Calculated properties

Task: estimate the r2SCAN result for an ordered alloy with Al substituting for 1 of 16 Ge atoms in germanium (Ge) (Fd-3m, #227) (Ge15Al (F-43m), uncharged cell, stretched in the [111] direction with all other strains free to relax).
Answer: stored elastic energy at 1% elongation 0.9 meV atom⁻¹, stored elastic energy at 2.5% elongation 5.6 meV atom⁻¹, stored elastic energy at 5% elongation 22.0 meV atom⁻¹, stored elastic energy at 7.5% elongation 48.1 meV atom⁻¹, stored elastic energy at 10% elongation 82.6 meV atom⁻¹ and stored elastic energy at 12.5% elongation 124.3 meV atom⁻¹

Task: estimate the r2SCAN result for Mo3Si (Pm-3n) (Cr3Si-type structure, in tension along [110], other stresses relaxed).
Answer: stored elastic energy at 1% elongation 1.5 meV atom⁻¹, stored elastic energy at 2.5% elongation 8.9 meV atom⁻¹, stored elastic energy at 5% elongation 33.7 meV atom⁻¹, stored elastic energy at 7.5% elongation 71.6 meV atom⁻¹, stored elastic energy at 10% elongation 119.8 meV atom⁻¹ and stored elastic energy at 12.5% elongation 175.2 meV atom⁻¹

Q: What does r2SCAN give for cadmium selenide (CdSe) (F-43m, #216) (stretched along [110], otherwise unconstrained)?
A: The stored elastic energy at 15% elongation is 67.3 meV atom⁻¹, the stored elastic energy at 17.5% elongation is 86.0 meV atom⁻¹, the stored elastic energy at 20% elongation is 104.7 meV atom⁻¹ and the stored elastic energy at 22.5% elongation is 122.6 meV atom⁻¹.

Q: What does r2SCAN give for niobium trialuminide (NbAl3) (I4/mmm, #139) (tI8 D0₂₂, shear loading on (001) toward [010], all other stresses relaxed)?
A: The stored elastic energy under 1.4% shear deformation is 1.1 meV atom⁻¹, the stored elastic energy under 3.5% shear deformation is 7.0 meV atom⁻¹, the stored elastic energy under 7% shear deformation is 27.5 meV atom⁻¹, the stored elastic energy under 10.5% shear deformation is 60.5 meV atom⁻¹, the stored elastic energy under 14% shear deformation is 104.6 meV atom⁻¹ and the stored elastic energy under 17.5% shear deformation is 157.8 meV atom⁻¹.

Task: estimate the r2SCAN result for aluminum nitride (AlN) (F-43m, #216) (stretched along [110], otherwise unconstrained).
Answer: stored elastic energy at 1% elongation 1.1 meV atom⁻¹, stored elastic energy at 2.5% elongation 6.5 meV atom⁻¹, stored elastic energy at 5% elongation 24.6 meV atom⁻¹, stored elastic energy at 7.5% elongation 52.2 meV atom⁻¹, stored elastic energy at 10% elongation 87.2 meV atom⁻¹ and stored elastic energy at 12.5% elongation 127.7 meV atom⁻¹

Q: What does PBEsol give for Fe (Im-3m) (in shear on (123) along [11-1], other stresses relaxed)?
A: The stored elastic energy under 19.5% shear deformation is 99.6 meV atom⁻¹, the stored elastic energy under 21% shear deformation is 111.1 meV atom⁻¹, the stored elastic energy under 21.9% shear deformation is 117.7 meV atom⁻¹, the stored elastic energy under 22.8% shear deformation is 124.0 meV atom⁻¹ and the stored elastic energy under 24.5% shear deformation is 135.3 meV atom⁻¹.

Q: What does r2SCAN give for gallium antimonide (GaSb) (F-43m, #216) (under (001)[100] shear, all other stress components relaxed)?
A: The stored elastic energy under 21% shear deformation is 156.7 meV atom⁻¹, the stored elastic energy under 24.5% shear deformation is 203.6 meV atom⁻¹, the stored elastic energy under 28% shear deformation is 251.0 meV atom⁻¹ and the stored elastic energy under 31.5% shear deformation is 292.9 meV atom⁻¹.

Q: What does PBEsol give for equiatomic iron-cobalt (CoFe) (Pm-3m, #221) (stretched along [100], otherwise unconstrained)?
A: The stored elastic energy at 12.5% elongation is 56.1 meV atom⁻¹, the stored elastic energy at 13.1% elongation is 60.0 meV atom⁻¹, the stored elastic energy at 13.8% elongation is 63.8 meV atom⁻¹ and the stored elastic energy at 15% elongation is 70.9 meV atom⁻¹.

Task: estimate the r2SCAN result for gallia (Ga2O3) (C2/m, #12) (β-Ga₂O₃-type cell with a longest and b shortest, β = 104°, strain applied only perpendicular to the (010) planes, transverse dimensions held constant) (remark: past the first instability in r2SCAN).
Answer: stored elastic energy at 9% elongation 78.3 meV atom⁻¹, stored elastic energy at 12% elongation 130.8 meV atom⁻¹, stored elastic energy at 15% elongation 191.2 meV atom⁻¹, stored elastic energy at 18% elongation 256.4 meV atom⁻¹, stored elastic energy at 21% elongation 323.8 meV atom⁻¹ and stored elastic energy at 24% elongation 390.9 meV atom⁻¹

Task: estimate the r2SCAN result for cobalt aluminide (CoAl) (Pm-3m, #221) (stretched equally in all directions within (100), thickness unconstrained) (remark: run without spin, though a magnetic state lies lower at the highest stress; past the first instability in r2SCAN).
Answer: energy relative to the unstrained crystal at 18% in-plane biaxial strain 608.4 meV atom⁻¹, energy relative to the unstrained crystal at 20% in-plane biaxial strain 717.9 meV atom⁻¹, energy relative to the unstrained crystal at 22% in-plane biaxial strain 827.5 meV atom⁻¹ and energy relative to the unstrained crystal at 24% in-plane biaxial strain 935.2 meV atom⁻¹

Task: estimate the r2SCAN result for an ordered alloy with Ag substituting for 1 of 16 Ru atoms in ruthenium metal (Ru) (P63/mmc, #194) (Ru15Ag (P-6m2), uncharged cell, stretched in the [0001] direction with all other strains free to relax) (remark: run without spin, though a magnetic state lies lower at the highest stress).
Answer: stored elastic energy at 12.5% elongation 226.7 meV atom⁻¹, stored elastic energy at 15% elongation 290.5 meV atom⁻¹, stored elastic energy at 17.5% elongation 353.8 meV atom⁻¹ and stored elastic energy at 20% elongation 415.3 meV atom⁻¹

Q: What does r2SCAN give for CuZn (Pm-3m, #221) (stretched along [111], otherwise unconstrained)?
A: The stored elastic energy at 1% elongation is 1.0 meV atom⁻¹ and the stored elastic energy at 2.5% elongation is 5.8 meV atom⁻¹.

Q: What does r2SCAN give for cerium(IV) oxide (CeO2) (Fm-3m, #225) (cubic fluorite phase, [100] tensile loading, zero lateral and shear stresses) (remark: run without spin, though a magnetic state lies lower at the highest stress)?
A: The stored elastic energy at 1% elongation is 1.3 meV atom⁻¹, the stored elastic energy at 2.5% elongation is 8.0 meV atom⁻¹ and the stored elastic energy at 5% elongation is 31.4 meV atom⁻¹.

Task: estimate the r2SCAN result for an ordered alloy with Al on 1 of 16 W sites in W (Im-3m) (neutral W15Al cell of symmetry Pm-3m, in tension along [100], other stresses relaxed).
Answer: stored elastic energy at 15% elongation 270.1 meV atom⁻¹ and stored elastic energy at 17.5% elongation 330.5 meV atom⁻¹

Task: estimate the r2SCAN+rVV10 result for Sb2Te3 (R-3m) (tetradymite structure, in tension along [2-1-10], other stresses relaxed) (remark: past the first instability in r2SCAN+rVV10).
Answer: stored elastic energy at 27.5% elongation 232.5 meV atom⁻¹

Q: What does r2SCAN give for an ordered alloy with Ga substituting for 1 of 16 Cu atoms in copper (Cu) (Fm-3m, #225) (neutral Cu15Ga cell of space group Im-3m, uniaxial tension along [110], other stress components relaxed)?
A: The stored elastic energy at 1% elongation is 0.5 meV atom⁻¹, the stored elastic energy at 2.5% elongation is 2.9 meV atom⁻¹, the stored elastic energy at 5% elongation is 9.7 meV atom⁻¹, the stored elastic energy at 6.2% elongation is 13.9 meV atom⁻¹, the stored elastic energy at 6.9% elongation is 16.2 meV atom⁻¹ and the stored elastic energy at 7.5% elongation is 18.1 meV atom⁻¹.